Q: What does G0W0 with the Bethe-Salpeter equation (from r2SCAN) give for CsAu(OH)2 (P1, No. 1)?
A: The lowest G₀W₀-BSE excitation energy at Q = 0 is 4.40 eV and the computed binding energy of the exciton associated with the optical gap is 2.02 eV.

Q: What does G0W0 with the Bethe-Salpeter equation (from r2SCAN) give for LaVO4 (P21/c, No. 14)?
A: The lowest G₀W₀-BSE excitation energy at Q = 0 is 4.32 eV and the computed binding energy of the exciton associated with the optical gap is 1.52 eV.

Task: estimate the G0W0 with the Bethe-Salpeter equation (from r2SCAN) result for inverse perovskite LiSrH3.
Answer: lowest G₀W₀-BSE excitation energy at Q = 0 4.93 eV and computed binding energy of the exciton associated with the optical gap 0.21 eV

Q: What does G0W0 with the Bethe-Salpeter equation (from r2SCAN) give for Sb2O2(SO4) (C2)?
A: The lowest G₀W₀-BSE excitation energy at Q = 0 is 5.55 eV and the computed binding energy of the exciton associated with the optical gap is 0.87 eV.

Task: estimate the G0W0 with the Bethe-Salpeter equation (from r2SCAN) result for CsNbO2F2 (P31m, No. 157).
Answer: lowest G₀W₀-BSE excitation energy at Q = 0 4.30 eV and computed binding energy of the exciton associated with the optical gap 1.90 eV

Q: What does G0W0 with the Bethe-Salpeter equation (from r2SCAN) give for cubic perovskite LiBaH3?
A: The lowest G₀W₀-BSE excitation energy at Q = 0 is 4.45 eV and the computed binding energy of the exciton associated with the optical gap is 0.19 eV.

Task: estimate the G0W0 with the Bethe-Salpeter equation (from r2SCAN) result for Na6HSe2F (Fm-3m, No. 225).
Answer: lowest G₀W₀-BSE excitation energy at Q = 0 4.87 eV and computed binding energy of the exciton associated with the optical gap 0.84 eV

Task: estimate the G0W0 with the Bethe-Salpeter equation (from r2SCAN) result for Zn2SbBF4 (P212121, No. 19).
Answer: lowest G₀W₀-BSE excitation energy at Q = 0 3.91 eV and computed binding energy of the exciton associated with the optical gap 0.38 eV